{"formula": "N-doped SiGe (F-43m, 6.25% of Ge sites substituted, 1.5×10²¹ cm⁻³)", "case": "ordered alloy, neutral dopants in a periodic supercell, undoped r2SCAN lattice parameters, 3m site symmetry", "xc": "r2SCAN", "remark": "not checked against measurements; another form is close in energy, and other methods may prefer it", "mean nearest-neighbor distance of N [Å]": 2.176, "shortest nearest-neighbor distance of N [Å]": 1.854, "longest nearest-neighbor distance of N [Å]": 3.142, "displacement of N from the lattice site [Å]": 0.61, "magnetic moment per dopant [μB]": 1, "mean nearest-neighbor distance of the replaced atom in the undoped host [Å]": 2.402}
{"formula": "SiGe (space group F-43m) doped with 7.3×10²⁰ cm⁻³ N occupying 3.12% of the Si sublattice", "case": "ordered alloy, neutral dopants in a periodic supercell, undoped r2SCAN lattice parameters, -43m site symmetry", "xc": "r2SCAN", "remark": "not checked against measurements", "mean nearest-neighbor distance of N [Å]": 2.142, "displacement of N from the lattice site [Å]": 0.00, "mean nearest-neighbor distance of the replaced atom in the undoped host [Å]": 2.402}
{"formula": "Si:N (Fd-3m, 3.12 at.% substitutional, N_N = 1.5×10²¹ cm⁻³)", "case": "ordered neutral dopants, r2SCAN lattice parameters of the pristine host, site symmetry 3m", "xc": "r2SCAN", "remark": "not checked against measurements; another form is close in energy, and other methods may prefer it", "mean nearest-neighbor distance of N [Å]": 2.164, "shortest nearest-neighbor distance of N [Å]": 1.859, "longest nearest-neighbor distance of N [Å]": 3.081, "displacement of N from the lattice site [Å]": 0.55, "magnetic moment per dopant [μB]": 1, "mean nearest-neighbor distance of the replaced atom in the undoped host [Å]": 2.357}